r2SCAN-D4//PBE0-D3(BJ) predicts that the gas-phase reaction TaCl2(OiPr)3 → TaCl2(OiPr)2 + OiPr (remark: not checked against measurements) has a BDE at 298 K of 416.5 kJ/mol.

ωB97M-V//PBE0-D3(BJ) in PySCF predicts that the gas-phase reaction GaH2(nPr) → GaH2 + nPr (remark: not checked against measurements) has a BDE at 298 K of 300.9 kJ/mol.

ωB97M(2)//PBE0-D3(BJ) predicts that the gas-phase reaction ZrCl → Zr + Cl (remark: not checked against measurements; spin-orbit coupling is treated only roughly; a ground state's spin is unsure) has a BDE at 298 K of 452.6 kJ/mol.

r2SCAN-D4//PBE0-D3(BJ) predicts that the gas-phase reaction Zr(NMe2)3(hmds) → Zr(NMe2)3 + hmds (hmds: bis(trimethylsilyl)amido) (remark: not checked against measurements) has a BDE at 298 K of 428.5 kJ/mol.

PBE0-D3(BJ) predicts that the gas-phase reaction InH2Me → InHMe + H (remark: not checked against measurements) has a BDE at 298 K of 286.6 kJ/mol and an entropy of reaction at 298 K and 1 bar of 116 J/(mol K).

r2SCAN-D4//PBE0-D3(BJ) predicts that the gas-phase reaction SnEtCl3 → SnCl3 + Et has a BDE at 298 K of 240.5 kJ/mol.

CCSD(T)//PBE0-D3(BJ) gives the gas-phase reaction HfCl3(Me-amd) → HfCl2(Me-amd) + Cl (Me-amd: N,N'-dimethylacetamidinato) (remark: not checked against measurements) a BDE at 298 K of 501.2 kJ/mol.

r2SCAN-D4//PBE0-D3(BJ) predicts that the gas-phase reaction SnCl3(NH2) → SnCl3 + NH2 (remark: not checked against measurements) has a BDE at 298 K of 274.1 kJ/mol.

ωB97M(2)//PBE0-D3(BJ) predicts that the gas-phase reaction Ta(iPr)F4 → TaF4 + iPr has a BDE at 298 K of 269.2 kJ/mol.

CCSD(T)//PBE0-D3(BJ) predicts that the gas-phase reaction SiH3(Me-amd) → SiH2(Me-amd) + H (Me-amd: N,N'-dimethylacetamidinato) has a BDE at 298 K of 384.8 kJ/mol.

CCSD(T)//PBE0-D3(BJ) predicts that the gas-phase reaction AlCl3(NHMe2) → AlCl3 + HNMe2 has a BDE at 298 K of 182.3 kJ/mol.

PBE0-D3(BJ) gives the gas-phase reaction CrO2Cl2 → CrO2Cl + Cl a BDE at 298 K of 284.1 kJ/mol and an entropy of reaction at 298 K and 1 bar of 149 J/(mol K).

CCSD(T)//PBE0-D3(BJ) gives the gas-phase reaction CoCp(CO)2 → Co(CO)2 + Cp (remark: not checked against measurements; a large T1 diagnostic) a BDE at 298 K of 395.8 kJ/mol.

PBE0-D3(BJ) predicts that the gas-phase reaction Sn(GeH3)Cl3 → SnCl3 + GeH3 has a BDE at 298 K of 252.0 kJ/mol and an entropy of reaction at 298 K and 1 bar of 164 J/(mol K).

CCSD(T)//PBE0-D3(BJ) predicts that the gas-phase reaction TeH(iBu) → TeH + iBu (remark: spin-orbit coupling is treated only roughly) has a BDE at 298 K of 220.2 kJ/mol.

PBE0-D3(BJ) predicts that the gas-phase reaction ReO3H → ReO3 + H (remark: not checked against measurements) has a BDE at 298 K of 330.4 kJ/mol and an entropy of reaction at 298 K and 1 bar of 120 J/(mol K).